According to ωB97X-D3(BJ), the reactant complex of the gas-phase reaction Si(CH3)3(NHSi(CH3)3) + C6H5OH → Si(CH3)3(OC6H5) + Si(CH3)3(NH2) (singlet; second reactant: a molecular model of a phenolic hydroxyl; surface modeled: an oxidised carbon mask, or a resist) has an entropy relative to the separated reactants at 298 K and 1 bar of -177.6 J/(mol K) and a Hirshfeld charge of the first reactant fragment of 0.08 e.

According to HSE06 on r²SCAN geometries, a Zn atom (bonded to 5 O; to 4 O without the defect; 2.45 Å from the defect) at interstitial H (charge -1; as a hydroxyl; nearest metals Zn at 2.3 Å, Zn at 2.4 Å, In at 2.7 Å, Zn at 2.7 Å and Zn at 2.8 Å) in a-InZnO (In:Zn = 1:3) (remark: such values missed their lab check; a learned potential made the glass; it may ionize in a larger cell; metals trap two of the electrons, and in HSE06 such forms are almost never as stable as charge +1; the sign means little, as η is near 1) has a ⁶⁷Zn quadrupole coupling constant (C_Q) of 15.2 MHz.

According to PBEsol ΔSCF on r²SCAN+rVV10 geometries, an F atom (bonded to Ga of the surface) of reacted HF (split into F (on Ga) and H (on N)) on bare GaN(10-10) surface (coverage 1.01 per nm²) (remark: not checked against measurements; other products may be lower) has a F 1s core-electron binding energy shift (ΔCEBE) relative to F bound to H in an isolated HF molecule of -5.56 eV.

At the r²SCAN level, an O atom (neighbours Ga at 1.84 Å (which has 3 O), Zn at 1.94 Å (4 O), Zn at 1.95 Å (4 O), Zn at 2.36 Å (5 O); 3.33 Å from the defect) at an O vacancy (charge 0; the missing O was bonded to 2 Ga and 3 Zn; nearest metals Zn at 1.7 Å, Ga at 1.7 Å, Ga at 2.3 Å, Zn at 2.4 Å and Zn at 2.5 Å) in reduced-density amorphous InGaZnO4 (ρ = 5.53 g cm⁻³) (remark: such values missed their lab check; a learned potential made the glass) shows an oxygen-17 quadrupolar coupling C_Q of 3.25 MHz and an EFG asymmetry parameter η of 0.70.